{"formula": "monoclinic Hf₂N₆ScZr₃", "sg": "C2/m", "case": "(010) facet, 4.8 Å thin film", "xc": "HISS", "DOS near EF (about ±0.2 eV) [states/eV per atom]": 0.438}
{"formula": "cubic Cu₄RhSc", "sg": "F-43m", "case": "Lu substituting for Sc, 1/4 substitution", "xc": "TM", "DOS near EF (about ±0.4 eV) [states/eV per atom]": 0.611}